When a Ga atom (neighbours O at 1.79, 1.85 and 1.88 Å; H at 1.58 Å; nearest metal Zn at 2.93 Å; 1.58 Å from the defect) at an O vacancy holding one H (charge -1; as H on metal; the missing O was bonded to 2 In and 2 Ga; nearest metals Ga at 2.1 Å, In at 2.4 Å, Ga at 2.4 Å, In at 2.8 Å and In at 3.2 Å) in InGaZnO₄ (amorphous, quench rate = 270 K/ps) is calculated with LAK ΔSCF on r2SCAN geometries (remark: not checked against measurements; a learned potential made the glass; it may ionize in a larger cell; metals trap two of the electrons, and in HSE06 such forms are almost never as stable as charge +1; includes a lasting rearrangement of the glass; without the cell's charged background, about 0.2 eV higher per unit of positive charge), the ΔBE(Ga 2p) relative to the Ga mean in the defect-free film is -0.83 eV.